First-principles data

According to DFT (PBE), face-centered cubic palladium(0 0 1) (13.7 Å thin film) has a density of electronic states g(E) within roughly 0.2 eV on either side of the Fermi level of 2.172 states/eV per atom.
According to r2SCAN+D3(BJ), a nanosheet of BiSbTe₃ (R3̄m) (1 monolayer) (remark: doubtful) has an ionization energy of 5.28 eV.
At the DFT (PBEsol) level, neutral V_{Al} (site 5 of 5) in In₂Al₅P₆As (Cm) (42-atom host supercell) (remark: doubtful: the moment doesn't fit the electron count, so bands are partly filled on this k-mesh) shows a total spin magnetic moment of the cell of 0.875 Bohr magnetons and a largest atomic spin magnetic moment of 0.037 Bohr magnetons.
At the DFT (PBEsol) level, neutral Oᵢ in gray selenium (Se) (27-atom host supercell) shows a largest displacement magnitude among host-lattice atoms of 0.417 Å.
At the PW91 level, neutral V_{Co} in B20 cobalt monosilicide (supercell of 32 atoms, under silicon-rich conditions) shows an energy of formation of 0.21 eV.
According to DFT (PBEsol), NaGeNO (Pca2₁) has a calculated bandgap energy of 2.98 eV.
At the DFT (PBEsol) level, Li₂Ga(0 1 0) (Cmcm) (9.4 Å thin film) shows a surface energy per unit area of 1.29 J/m².
According to PBE+D4, In₅As₃Sb₂(1 0 0) (I4̄m2) (8.9 Å thin film) has an EA of 3.95 eV.
At the DFT (PBE) level, Fe₂NiB₃ (Cmcm) shows a density of electronic states g(E) within roughly 0.4 eV on either side of the Fermi level of 0.577 states/eV per atom, a spin polarization near the Fermi level of -29.28 % and a largest atomic spin magnetic moment of 1.262 Bohr magnetons.
At the DFT (PBE) level, Pd₂SeTe(112̄0) (P6̄m2) (8.1 Å thin film) shows a calculated bandgap energy of 0.00 eV.
According to r2SCAN meta-GGA, Cd₂Zn₃S₄Se(112̄0) (R3m) (4.0 Å thin film) (remark: doubtful: it includes the strain energy of another functional's geometry) has a surface energy per unit area of 0.36 J/m².
According to DFT (PBE), Fe₄Ni(0 0 1) (I4/mmm) (21.3 Å thin film) has a surface energy per unit area of 2.42 J/m².
At the WC level, HfZrCo₂Ni₂Si₄ (C2/m) shows a formation energy per atom of -0.82 eV atom⁻¹.
At the DFT (PBE) level, S substituting for Bi in La4BiSb3 (Pm-3m) (1 in 4) shows a lattice parameter a of 6.533 Å, an average distance from the dopant site to its 6 nearest neighbors of 3.165 Å and a relative change in volume per atom of -1.764 %.
At the WC level, D022 VNi₃(1 0 0) (I4/mmm) (5.3 Å thin film) shows a density of electronic states g(E) within roughly 0.2 eV on either side of the Fermi level of 1.451 states/eV per atom.
According to MACE-MPA-0+D3(BJ) (machine-learned potential), Sn₄Se₅S₃ (Cm) (remark: without LO-TO splitting) has an ω_max(Γ) of 285 cm-1.
Measurements on NiSi (Pnma) find a work function of 4.82 eV. At the r2SCAN meta-GGA level, B31 nickel monosilicide(0 0 1) (8.4 Å thin film) shows a work function φ of 4.50 eV.
At the r2SCAN meta-GGA level, NbP (I41md) shows a formation energy per atom of -1.10 eV atom⁻¹.
At the DFT-LDA level, the (100) surface of Hf4CN2 (I4/mmm) (8.9 Å film) shows a work function φ of 3.23 eV.
At the DFT (PBE) level, In substituting for Ir in RuIr (R-3m) (1 in 16) shows a lattice parameter a of 2.721 Å, a length of lattice vector c of 13.39 Å, an average distance from the dopant site to its 12 nearest neighbors of 2.791 Å and a relative change in volume per atom of 1.225 %.
At the PET-OMAD-S+D3(BJ) (machine-learned potential) level, BaSrZnWO₆ (F4̄3m) (remark: doubtful: the cell and its end members may not have kept one structure) shows a ΔE_mix vs. Fm3̄m Sr₂ZnWO₆ and Fm3̄m Ba₂ZnWO₆ of 5.570 meV/atom.
At the DFT (PBEsol) level, Hg_{Ga} in InGaO₃ (R32) (1 of 8 replaced) (remark: doubtful) shows a total spin magnetic moment of the cell of 1 Bohr magnetons.
At the r2SCAN+D3(BJ) level, Ag₃O₄ (silver(II,III) oxide) (P2₁/c) (remark: doubtful) shows a density of electronic states g(E) within roughly 0.4 eV on either side of the Fermi level of 0.399 states/eV per atom.
According to PET-OMat-S (machine-learned potential), ScGa₃Al₄N₈ (R3̄m) has a Hill shear modulus of 149.2 GPa, a Young's modulus E in the Hill approximation of 362.9 GPa, an elastic tensor component C11 of 458.7 GPa, an elastic tensor component C12 of 112.7 GPa, an elastic tensor component C13 of 65.63 GPa and an elastic tensor component C33 of 512.0 GPa.